Crystal, Symmetry, Case, measured, Theory, E_vac − E_CBM [eV]
orthorhombic MgCd2S2Se(100) surface, "Imm2, #44", d_slab = 10.4 Å, -, r2SCAN+SOC, 3.95
monoclinic MgCdSeTe(010) surface, "Cc, #9", d_slab = 4.4 Å, -, HSE06, 3.07
orthorhombic Mg3S2Se(100) surface, "Immm, #71", d_slab = 7.4 Å, -, r²SCAN, 3.18
anatase TiO2(101) surface, -, d_slab = 3.5 Å, "TiO2 (anatase, I41/amd): electron affinity 3.9 eV", r²SCAN, 4.64
trigonal TiP2O6F2, "P-3m1, #164", "2D form, thickness of 2 layers", -, r²SCAN, 5.30
WV2O6, P42/mnm, "(100) surface, 4.6 Å film", -, r²SCAN, 4.98
tetragonal RbAuS2(101) surface, "P4/mbm, #127", d_slab = 14.5 Å, -, mTASK, 2.70
monoclinic RbCaBrI2(010) surface, "P2_1/m, #11", d_slab = 9.2 Å, -, HSE06, 1.92
orthorhombic K3H2F(100) surface, "Immm, #71", d_slab = 5.8 Å, -, r²SCAN, 0.43
YNbN2O, Pmc21, "(010) surface, 12.3 Å film", -, PBEsol, 3.37
trigonal Li3YAs2(11-20) surface, "P-3m1, #164", d_slab = 12.6 Å, -, r²SCAN, 2.98
BaVNiAs2, I-4m2, "(100) surface, 4.0 Å film", -, HSE06, 3.79